Computed values

Task: estimate the r2SCAN meta-GGA result for an Ag₄CuIn₃(11-20) slab (space group P3m1) (4.6 Å slab).
Answer: WF 4.44 eV

Q: What does TM give for a (001) film of CrRh2 (about 11 Å thick, with W for the outermost Cr)?
A: The WF is 5.05 eV.

Task: estimate the HSE12s+SOC result for the (11-20) surface of LuPtP (space group P-6m2) (8.1 Å film).
Answer: WF 4.04 eV

Task: estimate the r2SCAN+D3(BJ)-ATM result for a Ti₄InSbN₂(11-20) slab (space group P-6m2) (7.9 Å slab).
Answer: WF 3.72 eV